DFT results

amorphous form of InGaZnO4, O atom (of a hydroxyl; neighbours Ga at 1.98 Å (which has 5 O), In at 2.21 Å (5 O), In at 2.54 Å (6 O); H at 0.975 Å; 0.98 Å from the defect) at interstitial H (charge +1; as a hydroxyl; nearest metals Ga at 2.5 Å, In at 2.7 Å, In at 2.8 Å, Ga at 3.1 Å and In at 3.1 Å) by r2SCAN with half a core hole (remark: such values missed their lab check; a learned potential made the glass) → chemical shift of the O K absorption edge onset vs. the same atom with the defect absent 2.08 eV, shift in the center of gravity of the O K-edge absorption relative to the same atom without the defect 1.16 eV
a-In–Ga–Zn–O with cation ratio In:Ga:Zn = 3:1:2, O atom (of a hydroxyl; neighbours Zn at 2.01 Å (which has 5 O), Zn at 2.04 Å (4 O), Zn at 2.08 Å (5 O); H at 1.007 Å; 1.01 Å from the defect) at interstitial H (charge +1; as a hydroxyl; nearest metals Zn at 2.3 Å, Zn at 2.3 Å, Zn at 2.5 Å, In at 2.6 Å and In at 2.7 Å) by r2SCAN with half a core hole (remark: such values missed their lab check; a learned potential made the glass) → chemical shift of the O K absorption edge onset vs. the same atom with the defect absent 1.71 eV, shift in the center of gravity of the O K-edge absorption relative to the same atom without the defect 1.24 eV